DFT results

monoclinic Tl2SnTe3 (C2/m, No. 12) was studied in DFT-LDA, where its Voigt–Reuss–Hill shear modulus equals 8.98 GPa, its E_Hill equals 24.35 GPa, its Poisson's ratio (Voigt–Reuss–Hill average) equals 0.355, its longitudinal acoustic velocity (polycrystalline average) equals 2.296 km/s, its aggregate shear-wave velocity VS equals 1.088 km/s and its Debye temperature from elastic constants equals 113.4 K.
orthorhombic TiW2ZrSi4 (Pmm2, No. 25) was studied in PET-MAD-S 1.6 (machine-learned potential) (remark: doubtful: it relaxed to a cell whose proportions differ from the given one's by over 8%), where its Voigt–Reuss–Hill shear modulus equals 75.96 GPa, its E_Hill equals 193.5 GPa, its Poisson's ratio (Voigt–Reuss–Hill average) equals 0.274, its longitudinal acoustic velocity (polycrystalline average) equals 5.527 km/s, its aggregate shear-wave velocity VS equals 3.086 km/s and its Debye temperature from elastic constants equals 405.0 K.
Within SevenNet-0 (machine-learned potential), tetragonal Fe6Cd2CN (P4/mmm, No. 123) is found to have a Voigt–Reuss–Hill shear modulus of 61.82 GPa, an E_Hill of 166.8 GPa, a C11 of 314.5 GPa, a C12 of 121.9 GPa, a C13 of 122.4 GPa and a C33 of 300.1 GPa.
Within MACE-MPA-0 (machine-learned potential), tetragonal Sn2CdZnO4 (P4/mmm, No. 123) is found to have a Voigt–Reuss–Hill shear modulus of 18.86 GPa, an E_Hill of 53.30 GPa, a C11 of 133.2 GPa, a C12 of 83.97 GPa, a C13 of 89.07 GPa and a C33 of 133.5 GPa.